Calculated properties

NbIr (space group #51), Zr substitutional on Nb (site 1 of 2), 1 out of 12 by DFT (LDA) -> near-Fermi-level density of states (DOS, window half-width ≈ 0.4 eV) 0.877 states/eV per atom
MgAg₈Sn₂ (space group #2) by DFT-PBEsol -> near-Fermi-level density of states (DOS, window half-width ≈ 0.4 eV) 0.283 states/eV per atom
Ti₅Pt (space group #65) by DFT-r2SCAN -> near-Fermi-level density of states (DOS, window half-width ≈ 0.4 eV) 1.226 states/eV per atom
Pt2Se3Te (space group Pm), neutral Se vacancy (site 3 of 3), 24-atom cell by MS0 -> near-Fermi-level density of states (DOS, window half-width ≈ 0.4 eV) 0.323 states/eV per atom
VNi₂Zn (space group #123), Hg substitutional on Zn, 1 out of 8 by DFT-r2SCAN -> near-Fermi-level density of states (DOS, window half-width ≈ 0.4 eV) 0.698 states/eV per atom
Sc₂Pt₉Zn (space group #123), neutral H interstitial defect, calculated in a cell of 24 atoms by DFT (LDA) -> near-Fermi-level density of states (DOS, window half-width ≈ 0.4 eV) 0.623 states/eV per atom
quadruple perovskite YFe₄Cu₃O₁₂ (space group #204), Ir substitutional on Fe, 1 out of 8 by vdW-DF2 -> near-Fermi-level density of states (DOS, window half-width ≈ 0.4 eV) 0.595 states/eV per atom, near-EF spin polarization -34.49 %, total spin moment per cell 7.843 μ_B, largest local spin magnetic moment μ_spin 1.162 μ_B
Ta₂Se (space group #129), Ge substitutional on Ta (13-fold site), Ge doping level: 6.25% by DFT-r2SCAN -> near-Fermi-level density of states (DOS, window half-width ≈ 0.4 eV) 0.459 states/eV per atom
InBi (space group P4/nmm), Si substituting for Bi, 6.25% Si by DFT-PBEsol -> near-Fermi-level density of states (DOS, window half-width ≈ 0.4 eV) 0.377 states/eV per atom
CuAl₄ (space group #139), neutral O interstitial defect, calculated in a cell of 25 atoms by r2SCAN+rVV10 (remark: doubtful: the k-mesh, or the interpolation on it, may be too coarse) -> near-Fermi-level density of states (DOS, window half-width ≈ 0.4 eV) 0.296 states/eV per atom
NiCu15 (space group P-6m2) by optB88-vdW -> near-Fermi-level density of states (DOS, window half-width ≈ 0.4 eV) 0.351 states/eV per atom
Sc₆NbO₁₂ (space group #148), neutral Sc vacancy, calculated in a cell of 38 atoms by r2SCAN+SOC -> near-Fermi-level density of states (DOS, window half-width ≈ 0.4 eV) 0.352 states/eV per atom
Nb₄Sn₃ (space group #139), Ga substitutional on Sn (14-fold site), 1 out of 15 by DFT-r2SCAN -> near-Fermi-level density of states (DOS, window half-width ≈ 0.4 eV) 0.540 states/eV per atom
LaAu4Ga3 (space group P4/mmm), neutral Au interstitial, 32-atom cell by N12 -> near-Fermi-level density of states (DOS, window half-width ≈ 0.4 eV) 0.438 states/eV per atom
ordered Hf₃.₅Zr₀.₅SiC₂ (space group #8) by DFT-PBEsol -> near-Fermi-level density of states (DOS, window half-width ≈ 0.4 eV) 0.420 states/eV per atom, Hill shear modulus 112.0 GPa, Young's modulus (Voigt–Reuss–Hill average) 279.3 GPa, maximum phonon frequency at Γ (simulation cell) 596.7 cm^-1, mixing enthalpy with respect to Cmcm Zr₄SiC₂ and Cmcm Hf₄SiC₂ 4.897 meV atom⁻¹, Poisson's ratio (Voigt–Reuss–Hill average) 0.247
In6Al5GeP10Sb2 (space group Cm), far pair by DFT (LDA) -> near-Fermi-level density of states (DOS, window half-width ≈ 0.4 eV) 0.129 states/eV per atom
Sn₂Sb₃O₁₀ (space group #12) by DFT-r2SCAN (remark: doubtful: the average over energy may be far from the value at the Fermi level itself, and can even change the other way) -> near-Fermi-level density of states (DOS, window half-width ≈ 0.4 eV) 0.185 states/eV per atom
Sc₃Au₂Al₃Zn (space group #8) by DFT-HSE06 -> near-Fermi-level density of states (DOS, window half-width ≈ 0.4 eV) 0.403 states/eV per atom
Mg₃Y₄Ir (space group #123), Ca substitutional on Y (14-fold site), 1 out of 16 by DFT-PBEsol -> near-Fermi-level density of states (DOS, window half-width ≈ 0.4 eV) 0.826 states/eV per atom
LaAuGa₂ (space group #166) by DFT-HSE06 -> near-Fermi-level density of states (DOS, window half-width ≈ 0.4 eV) 0.372 states/eV per atom
hexagonal NbB₂, Ba substitutional on Nb, 1 out of 8 by DFT-PBEsol -> near-Fermi-level density of states (DOS, window half-width ≈ 0.4 eV) 0.324 states/eV per atom
In₅Al₂N₃As₄ (space group #160), Zn substitutional on In (site 5 of 5), 1 out of 15 by DFT-r2SCAN -> near-Fermi-level density of states (DOS, window half-width ≈ 0.4 eV) 0.087 states/eV per atom
LaCuO3 (space group R-3c) by LDA+U -> near-Fermi-level density of states (DOS, window half-width ≈ 0.4 eV) 0.252 states/eV per atom
Ti₂FeCoSb₂ (space group #115), neutral Fe vacancy, calculated in a cell of 24 atoms by DFT-r2SCAN -> near-Fermi-level density of states (DOS, window half-width ≈ 0.4 eV) 0.269 states/eV per atom, near-EF spin polarization -45.65 %, total spin moment per cell 2 μ_B, largest local spin magnetic moment μ_spin 1.854 μ_B